Calculated properties

[r²SCAN] NiV4S8 [C2/m], (31-2) surface, ending in S over S and V, from the bulk band edges: ionization potential (IP) = 5.58 eV
[r²SCAN] Ca₂Pd₂Sb [C2/c, no. 15], (1 1 0)-oriented surface, outermost layer half a layer of Ca, subsurface Pd: displacement of surface calcium atoms away from the middle of the slab = -0.25 Å
[RPA+ on HSE06's orbitals] HfSiO4, Ag migration by the interstitial mechanism, zircon-type, charge +1 (remark: this method missed its lab check): diffusion barrier along [0 0 1] = 0.03 eV
[r²SCAN+rVV10] MoO₂(TeO₃) [P2₁/c, no. 14]: layer exfoliation energy = 24.5 meV/Å^2, E_exf = 48 meV/atom, depth of the monolayer valence band maximum below the vacuum level = 7.76 eV
[r²SCAN+rVV10 with HSE06 band edges] Ag₂CdSnSe₂S₂ [Fmm2, no. 42], Li substituting for Cd, in the growth environment that most promotes this defect: formation energy with the Fermi level at midgap = 0.40 eV
[r²SCAN] K₃AuSn₄ [Pmmn, no. 59], (0 1 0)-oriented surface, outermost layer K, subsurface Sn, from the bulk band edges: ionization potential (IP) = 2.09 eV
[r²SCAN+rVV10 with HSE06 band edges] MgCdGe₂As₄ [I4̄, no. 82], Mg vacancy: transition level ε(-1/-2) measured from the VBM = 0.24 eV, transition level ε(-1/-2) measured down from the CBM = 0.87 eV
[r²SCAN with HSE06 band edges] diopside (CaMgSi₂O₆), N substituting for O, Wyckoff position 8f (0.15, 0.02, 0.0): transition level ε(0/-1) measured from the VBM = 2.22 eV, transition level ε(0/-1) measured down from the CBM = 4.79 eV
[DD-RSH-CAM] alpha-AlF₃, W interstitial (remark: further charges may be stable): PL band width W(300 K) for electron capture by the +3 state = 1.04 eV
[HSE06] hexagonal GaN, Li substituting for Ga paired with Ca substituting for Ga: metastable transition level ε(-1/-2) measured from the VBM = 1.01 eV, metastable transition level ε(-1/-2) measured down from the CBM = 2.19 eV
[r²SCAN+rVV10] GeₓHg₁₋ₓTe (x = 0.733) [R3m, no. 160], randomly substituted solid solution: cell volume per atom = 27.2 A^3/atom
[r²SCAN] BeGeN₂ [Pna2₁, no. 33], (1 0 0)-oriented surface, outermost layer BeGeN₂, subsurface BeGeN₂, from the bulk band edges: conduction band minimum below the vacuum level = 2.06 eV
[r²SCAN+rVV10 with HSE06 band edges] CdZnTe2 [Cm], Te vacancy, site 2a at 0.31 0 0.32 (remark: further charges may be stable): transition level ε(+2/0) measured from the VBM = 0.72 eV, transition level ε(+2/0) measured down from the CBM = 1.12 eV
[r²SCAN+rVV10] AgAlTeS [I2₁2₁2₁, no. 24], (0 1 1)-oriented surface, outermost layer S, subsurface Al, from the bulk band edges: ionization potential (IP) = 5.81 eV
[r²SCAN+rVV10 with HSE06 band edges] BaLaAgSe₂S [Cmcm, no. 63], Zr substituting for La, in the growth environment that most promotes this defect (remark: further charges may be stable): formation energy with the Fermi level at midgap = 0.72 eV
[HSE06] CdZn₄Se₅ [I4̄m2, no. 119], (0 0 1)-oriented surface, outermost layer half a layer of Zn, subsurface Se and Cd, from the bulk band edges: ionization potential (IP) = 5.86 eV